First-principles data

| Formula | Case | Method | Remark | Result |
|---|---|---|---|---|
| bare Mo(110) surface | hexamethyldisilazane adsorbed, simulation cell cross-section 1.12 nm² | r²SCAN+rVV10 | - | nearest-neighbor distance from the molecule's C to surface Mo 2.64 Å; nearest-neighbor distance from the molecule's N to surface Mo 2.62 Å; Δd_max(Si–N)/d_0 upon adsorption 3 %; net charge of the adsorbed molecule by Bader charge analysis -0.17 e |
| gaseous HfBr4 | - | PBE0-D3(BJ) | - | Hf-L bond length (L bound through Br) 2.448 Å; intrinsic atomic orbital charge on the central Hf 1.05 e; net Bader charge on the Hf center 2.27 e |
| the reaction NH2NH* → NH2* + NH* on Ru(0001) | - | harmonic transition-state theory on r²SCAN+rVV10//rev-vdW-DF2 | the same calculation in rev-vdW-DF2 missed its lab check on barriers | log10(k_1/s⁻¹), forward step, T = 200 °C 7.3; log10(k_1/s⁻¹), forward step, T = 300 °C 8.4; log10(k_1/s⁻¹), forward step, T = 400 °C 9.2; log10 of the reverse rate constant in s⁻¹ at 300 °C, per site at unit coverages -7.7 |
| a-SiO2 with CH3 bonded to surface Si at 4.1 groups/nm² | surface C atom (bonded to 3 H, and to O of the adsorbate; 0.1 Å below the adsorbate-free surface's top heavy atom) beside reacted H2O2 (split into OH (on Si) and CH4O (with CH3 from the slab, with no bond to the surface)), adsorbed at a surface density of 0.69 × 10¹⁴ per cm² | HSE06 ΔSCF on r²SCAN+rVV10 geometries | its lab check passed, but had no case like this; one small patch, and a learned potential made the glass; other products may be lower | E_B(C 1s) (adsorbate-free surface E_vac = 0, calibrated to one experimental line) 291.52 eV |
| β-gallium sesquioxide | defect pair of an oxygen vacancy defect and hydrogen at an interstitial site, at the O site with 3 Ga neighbors (average distance 1.91 Å), spin moment 1 μB in the +2 charge state and 0 μB in the +1 charge state, with the +2 charge state in a metastable structure | HISS | one charge is never the lowest (negative U); the pair isn't bound at some charges; this method missed its lab check | double donor level (+2/+1) above E_v 0.47 eV; double donor level (+2/+1) below E_c 4.92 eV |
| amorphous In-Ga-Zn oxide (In:Ga:Zn = 1:3:6) | O atom (neighbours Ga at 1.82 Å (which has 4 O), Zn at 1.90 Å (4 O), Ga at 2.06 Å (5 O)), defect-free, quenched sample 3, 1 eV broadening, energy scale calibrated to ZnO's measured peak | LAK with a full core hole on r²SCAN geometries | not checked against measurements; a learned potential made the glass | σ_peak (O K-edge absorption, 1st of 5 peaks) 0.83 Mb; X-ray absorption cross-section σ at the 2nd of 5 O K-edge peaks 0.93 Mb; σ_peak (O K-edge XAS, peak 3 of 5) 0.64 Mb; O K-edge XAS peak cross-section (peak 4 of 5) 0.50 Mb; O K-edge XAS peak cross-section (peak 5 of 5) 0.42 Mb |
| amorphous InGaZnO4 quenched at 270 K/ps | O atom (bonded to 2 Ga and 1 Zn at 1.81 to 2.02 Å), sample 3, generated by quenching, no defect introduced | r²SCAN with semicore states | such values missed their lab check; a learned potential made the glass | ¹⁷O QCC (C_Q) 5.36 MHz |
| W_6 cluster adsorbed on Ir(111) | non-reacted adsorption configuration | r²SCAN+rVV10 | this method missed its lab check; a larger cell may hold a lower, longer shape | energy of the heaped or upright form less the flat-lying form 0.82 eV |